Q: What does r²SCAN give for CaTaNb2O8 (space group Cmmm, no. 65)?
A: The σ_abs/V for a small spherical nanoparticle in water at λ = 400–700 nm is 0.69 μm²/μm³ and the σ_abs/V for a small spherical nanoparticle in water at λ = 700–1350 nm is 5.8 μm²/μm³.